crystal	symmetry	case	functional	remark	result
monoclinic (P21/c) HfO2 with Y on 6.25% of the cation sites and Nb on 6.25% of the cation sites	-	clamped to the polar phase's (001) plane at +2% biaxial strain, in its own lowest orientation, one quasi-random Hf28Y2Nb2O64 cell	r²SCAN+rVV10	-	effective coordination number of O 3.4; mean bond length at O sites 2.125 Å
Ru(0001) (clean surface)	-	surface Ru atom (bonded to 9 Ru, and to Cl of the adsorbate; level with the adsorbate-free surface's top heavy atom; one of 3 alike) beside reacted HCl (split into Cl (on Ru) and H (on Ru)), coverage 0.99 per nm²	r²SCAN ΔSCF on r²SCAN+rVV10 geometries	other products may be lower	binding energy E$_{b}$ of the ruthenium 3d5/2 level with respect to the Fermi energy after calibration to one experimental line 279.73 eV; ΔE$_{B}$(Ru 3d5/2) relative to the substrate line -0.26 eV; ΔBE_initial(Ru 3d5/2) vs. substrate peak -0.21 eV; final-state term of ΔE$_{B}$(Ru 3d5/2) relative to the substrate peak -0.05 eV
near-interface Si dangling bond with three C back-bonds at SiO$_{2}$/4H-SiC(1$\bar{1}$00)	-	0.3 Å into the 4H-SiC from interface 1, Fermi level at the VBM of 4H-SiC, against H2 molecules	DFT-r2SCAN	one site in one model; not checked against measurements	formation energy in charge state +1, referenced to the H-passivated site 0.47 eV; formation energy in charge state 0, referenced to the H-passivated site 1.56 eV; formation energy in charge state -1, referenced to the H-passivated site 4.10 eV
gas-phase dissociation Al(MeCp)Me → AlMe + MeCp	-	-	r²SCAN-D4//ωB97X-D3(BJ)	not checked against measurements	BDE(0 K) 2.14 eV
α-cristobalite SiO2(101) with 4.9 single silanols per nm²	-	etch step (*O)3Si(OCH3) + HCl(g) → (*O)3SiCl + CH3OH(g) (HCl replacing OCH3), 1.63 nm² cell	HSE06-D3(BJ)//r²SCAN+rVV10 with a ωB97M-V cluster correction	r2SCAN+rVV10 missed its lab check on barriers	activation energy from the adsorbed state 1.16 eV; ΔE$_{TS}$ vs. isolated reactants 0.76 eV; E(TS) − E(adsorbed products) 0.81 eV
gaseous V(nPr)4	-	-	PBE0-D3(BJ)	-	dipole moment of the molecule, μ 0.00 D; E$_{HOMO}$ -6.05 eV; calculated HOMO–LUMO gap 4.31 eV; vibrational zero-point energy 964.4 kJ mol⁻¹; molar entropy under standard conditions of pressure, 298 K 634 J/(mol K); harmonic vibrational frequency of the most intense IR band 3113 cm-1
hydroxylated ($\bar{1}$11) face of monoclinic-phase ZrO$_{2}$ bearing 4.5 bridging OH groups per square nanometer	-	surface Zr atom (bonded to 6 O, and to O of the adsorbate; 1.6 Å below the adsorbate-free surface's top heavy atom) beside reacted MeSO3H (split into CH3O3S (on Zr) and H (on O)), coverage 0.75 per nm²	PBEsol ΔSCF on r²SCAN+rVV10 geometries	its lab check passed, but had no case like this; its calibration, in a metal, may not carry over; other products may be lower; less sure for a transition metal in a compound	Zr 3d5/2 binding energy (referenced to the vacuum level of the adsorbate-free surface, calibrated to one measured line) 185.58 eV
the gas-phase dissociation AlMe(NEt2)⁺ → AlMe⁺ + NEt2	-	-	ωB97M-V//ωB97X-D3(BJ)	not checked against measurements	0 K dissociation energy 4.35 eV
an adlayer of atomic Cl on Al/Ir-terminated IrAl(110)	-	1.02 nm² cell	r²SCAN+rVV10//rev-vdW-DF2	not checked against measurements	average formation energy per adsorbate at a coverage of 1.0 nm⁻², relative to gas-phase Cl$_{2}$ -2.07 eV; average formation energy per adsorbate at a coverage of 2.9 nm⁻², relative to gas-phase Cl$_{2}$ -2.14 eV; average formation energy per adsorbate at a coverage of 4.9 nm⁻², relative to gas-phase Cl$_{2}$ -2.15 eV; average formation energy per adsorbate at a coverage of 5.9 nm⁻², relative to gas-phase Cl$_{2}$ -2.16 eV; average formation energy per adsorbate at a coverage of 6.8 nm⁻², relative to gas-phase Cl$_{2}$ -2.12 eV; average formation energy per adsorbate at a coverage of 7.8 nm⁻², relative to gas-phase Cl$_{2}$ -2.07 eV
amorphous Si3N4 with 4.3 NH2 and 4.3 NH per nm²	-	reaction N-H* + Ru(EtCp)2 → N-Ru(EtCp)* + EtCpH (Ru(EtCp)2 = bis(ethylcyclopentadienyl)ruthenium) at a full inhibitor layer of methanesulfonic acid (bound by MeSO3H + NH2* → CH3SO3* + NH3; 3.4 per nm²), less one molecule per cell,, 1.16 nm² cell	rev-vdW-DF2//r²SCAN+rVV10	not checked against measurements; a spectator ligand has slipped on or left its metal; an unconfirmed saddle; its edge-sharing tetrahedra may be unusually reactive; one patch of a glass that a learned potential made; the slab has a lower form	saddle-point energy relative to the isolated reactants 2.56 eV; activation barrier from the adsorbed state 3.34 eV; inhibitor-induced shift in transition-state energy (inhibited minus uninhibited surface, each at its best site) 0.93 eV
InN	P6$_{3}$mc	magnesium on the indium site at the (10$\bar{1}$0) inversion domain boundary (IDB*), charge -1	DFT-r2SCAN	not checked against measurements	ΔE$_{seg}$ (site adjacent to the fault plane, nearest position, negative = segregation favored) -0.060 eV
bulk CoCl2	R-3m	etch reaction CoCl2(s) + H2(g) → CoHCl(g) + HCl(g)	ωB97M-V//r²SCAN+rVV10	only r2SCAN+rVV10 has a lab check's verdict; a structure isn't fully relaxed	overall reaction energy per removed atom 3.95 eV
amorphous oxide of In and Ga in the atomic ratio 3:1	-	O atom (neighbours In at 2.03 Å (which has 6 O), In at 2.06 Å (4 O), In at 2.39 Å (6 O), In at 2.42 Å (6 O); 2.51 Å from the defect) at an O vacancy holding two H (charge 0; as two H on metals; the missing O was bonded to 3 In; nearest metals In at 1.9 Å, In at 2.1 Å, In at 2.1 Å, In at 3.7 Å and In at 3.7 Å)	HSE06 ΔSCF on r²SCAN geometries	not checked against measurements; a learned potential made the glass	XPS chemical shift ΔE$_{b}$ of the O 1s level relative to its mean in the defect-free film -0.44 eV
TiN(100) (clean surface)	-	Cl atom (bonded to Si, and to Ti of the surface) of intact adsorbed SiMe3Cl, coverage 0.86 per nm²	PBEsol ΔSCF on r²SCAN+rVV10 geometries	its lab check passed, but had no case like this; at best metastable, as a reacted form is lower; the hole is probably overscreened in this small cell	binding energy E$_{b}$ of the chlorine 2p3/2 level with respect to the Fermi energy after calibration to one experimental line 201.19 eV
Bi_2/m-HfO$_{2}$($\bar{1}$11) (clean surface)	-	lowest form found, unreacted with the surface	rev-vdW-DF2	the same calculation in r2SCAN+rVV10 missed its lab check; a cluster changed between flat and heaped in this method	E$_{b}$ = [n E$_{adatom}$/slab − E$_{cluster}$/slab − (n − 1) E$_{slab}$]/n 0.97 eV; reaction energy for cluster(N) → cluster(N−1) + isolated adatom, all adsorbed 1.94 eV; binding energy per atom relative to free atoms (positive = bound) 2.04 eV
ordered Si$_{0.5}$Ge$_{0.5}$	F$\bar{4}$3m	Ge primary knock-on atom (PKA), bonded to 4 Si, 144-atom cell at 0 K, kicked about 3° off [110], 33° from pointing at a bonded neighbour, on a line that passes 0.2 Å from the Ge atom 3.9 Å ahead, one trajectory after a recoil of 27.1 eV	PBEsol on r²SCAN geometries	not checked against measurements	excess potential energy ΔE$_{pot}$ over the pristine lattice at the trajectory's highest-energy snapshot 18.13 eV
Si	-	C$_{\mathrm{i}}$, neutral	HSE06 (partly with r²SCAN force constants) + T-matrix and Boltzmann transport	the same calculation in r2SCAN missed its lab check; rough, as its electronic state depends on the k-points; rough, as an atom is too loosely held to be harmonic	defect density threshold for 10% suppression of κ$_{ph}$ at T = 300 K 2.7e+18 cm^-3; defect density threshold for 50% suppression of κ$_{ph}$ at T = 300 K 5.3e+19 cm^-3
amorphous In-Ga-Zn oxide (In:Ga:Zn = 2:1:1)	-	O atom (bonded to 3 In and 1 Zn at 1.99 to 2.28 Å), defect-free, quenched sample 6	DFT-r2SCAN	such values missed their lab check; a learned potential made the glass	oxygen-17 quadrupolar coupling C_Q -2.24 MHz; asymmetry η$_{Q}$ of the quadrupole coupling tensor 0.40
wurtzite CdSe	-	Cl$_{\mathrm{Se}}$, with the pure elements as reservoirs	DFT-HSE06	not checked against measurements	defect formation enthalpy with the Fermi energy at midgap -0.68 eV; lowest-formation-energy charge state at midgap 1 e; charge-state +1 formation energy (E$_{F}$ at the VB maximum) -1.47 eV
originally bare AlN(10$\bar{1}$0) in which 3.2 N per nm² were replaced by 3 F apiece	-	removal of one surface atom as AlF3(g), 0.93 nm² cell	rev-vdW-DF2//r²SCAN+rVV10	not checked against measurements; an upper bound	E$_{rem}$, lowest value among the sites found, any ligands sourced from the surface 6.07 eV
C2H4 adsorbed on Pt(111)	-	-	detailed balance with unit sticking on r²SCAN+rVV10//rev-vdW-DF2	the same calculation in rev-vdW-DF2 missed its lab check on binding energies	lg(k$_{des}$/s⁻¹) at T = 200 °C -1.2; lg(k$_{des}$/s⁻¹) at T = 300 °C 1.9; lg(k$_{des}$/s⁻¹) at T = 400 °C 4.1
interstitially incorporated Na in amorphous Ru$_{50}$Ta$_{50}$	-	relaxed from the largest voids, mean over sites	DFT-r2SCAN	this method missed its lab check; a learned potential made the glass; single hops understate the barrier to diffusion	migration barrier of the lowest-energy single hop, relative to its starting site 1.64 eV
anatase TiO2 with 1 Ba for Ti and 1 O vacancy in 8 formula units	-	lowest arrangement found, stress-free, space group P1, the ideal anatase cell's axes a ≤ b, single domain at 0 K and fixed strain	DFT-PBEsol	the same calculation in r2SCAN+rVV10 missed its lab check; the anatase cell is probably only metastable; the anatase cell is partly reconstructed; functionals give different space groups; the cell is polar, so this may be a frozen ferroelectric's response	ε$_{r}$ along a between E = −1 and +1 MV/cm 81.5; P(1 MV/cm) − P(0) along a in the stiffer sense 6.30 μC cm⁻²; energy storage density at 1 MV/cm along the a axis, in the stiffer sense 2.28 J/cm³; polarization change ΔP along a under 1 MV/cm applied in the dielectrically softer sense 7.95 μC cm⁻²; energy storage density (ESD) at 1 MV/cm in the softer of the ±a directions 2.45 J/cm³
rutile TiO2	P42/mnm	Pd on Ti's site, with the pure elements as reservoirs	DFT-HSE06	a hybrid suits this metal reservoir poorly; not checked against measurements	defect formation enthalpy with the Fermi energy at midgap 8.91 eV; lowest-formation-energy charge state at midgap 0.00 e; charge-state 0 formation energy (E$_{F}$ at the VB maximum) 8.91 eV; charge-state -1 formation energy (E$_{F}$ at the VB maximum) 10.82 eV; charge-state -2 formation energy (E$_{F}$ at the VB maximum) 12.94 eV